DFT results

crystal & space group & functional & remark & result \\
\hline
tetragonal TiNiPdCu intermetallic & #119 & r²SCAN & - & colour parameter L* 80; a* 0.00; colour coordinate b* 1; colour coordinate C* (CIELAB) 1 \\
monoclinic vanadium telluride V₃Te₄ & #12 & r²SCAN & - & V 3d PDOS per atom integrated over occupied states 3.8; band center ε_3d − E_F of occupied V states -1.60 eV; Te 5s PDOS per atom integrated over occupied states 1.8; band center ε_5s − E_F of occupied Te states -11.47 eV; Te 5p PDOS per atom integrated over occupied states 4.5; band center ε_5p − E_F of occupied Te states -3.14 eV \\
TbBiI6 & C2 & r²SCAN+rVV10 & 4f levels left out & energy above hull (E_hull) 4 meV per atom; mass density 5.45 g/cm^3; spin-orbit-corrected formation energy per atom -1.017 eV/atom \\
AgInGe2O6 & C2/c & r²SCAN & - & electron effective mass m_n* (density of states) 0.29 m_0; N_C (300 K) 3.9e+18 cm⁻³; energy separation to the next conduction band 3.18 eV; hole effective mass m_h* 9.5 m_0; valence-band density-of-states effective mass 12 m_0; N_v at 300 K 1e+21 cm⁻³ \\
tetragonal yttrium nickel silicide YNi₂Si₂ & #139 & r²SCAN & metallic, and in good metals electrons carry most of the heat & electronic thermal conductivity κ_e at 300 K estimated using the Wiedemann-Franz law 44 W/m·K; Pugh's ductility index (B/G) 1.87; longitudinal wave velocity 6.52 km/s; shear wave velocity 3.65 km/s; average sound speed v_avg 4.06 km/s; Θ_D 492 K; minimum lattice thermal conductivity κ_min 1.3 W/m·K \\
tetragonal VNi₂Al₃ intermetallic & #123 & r²SCAN & - & volume per atom 12.7 Å3/atom \\
orthorhombic Mg₇Si₈O₂₂F₂ & #58 & r²SCAN & - & effective mass of electrons 0.48 m_0 \\
monoclinic lanthanum niobium nitride La₂Nb₂N₅ & #12 & r²SCAN & - & ε_2^inter(0.5 eV) 0.00; ε_2^inter(0.75 eV) 0.46; ε_2^inter(1 eV) 4.2; ε_2^inter(1.25 eV) 8.5; ε_2^inter(1.5 eV) 4.3; ε_2^inter(2 eV) 3.4 \\